compound  system  theory  remark  result
Ru(0001) surface with a 1/4 ML p(2×2) oxygen adlayer in hcp hollow sites  C atom (in a molecule with no bond to the surface; bonded to 3 H and O) of intact adsorbed SiMe3(OMe), coverage = 0.99/nm2  r²SCAN ΔSCF on r²SCAN+rVV10 geometries  not checked against measurements  core-level C 1s binding-energy shift (relative to C bonded to 3 H and O in gaseous SiMe3(OMe), after adding the adsorbate-free surface's work function) -0.79 eV; initial-state part of the C 1s shift (relative to C bonded to 3 H and O in gaseous SiMe3(OMe), after adding the adsorbate-free surface's work function) 1.34 eV; final-state (screening) part of the C 1s shift (relative to C bonded to 3 H and O in gaseous SiMe3(OMe), after adding the adsorbate-free surface's work function) -2.13 eV
β-Si3N4 (0001) with surface densities of 6.0 nm⁻² for OH and 6.0 nm⁻² for NH  C atom (bonded to 2 H, C and Al; C-C 1.53 Å, C-Al 2.00 Å) of intact adsorbed AlEt3, coverage = 0.67/nm2  PBEsol ΔSCF on r²SCAN+rVV10 geometries  not checked against measurements; the surface is metastable, as it has a lower form  binding-energy shift ΔEB of the C 1s level relative to C with 2 H, C and Al as neighbors in gaseous Et3Al -0.74 eV